LiInS2 [R-3m] (gap: G0W0) was studied in MPB, on r2SCAN with the gap of G0W0 from r2SCAN, where its shortest wavelength with anomalous dispersion in a waveguide equals 626 nm.
orthorhombic BiB₃O₆ (gap: G0W0) was studied in MPB, on r2SCAN with the gap of G0W0 from r2SCAN, where its shortest wavelength with anomalous dispersion in a waveguide equals 549 nm.
Within MPB, on r2SCAN with the gap of HSE06, Sn₂CaSrO₆ [#26] is found to have a shortest wavelength with anomalous dispersion in a waveguide of 647 nm.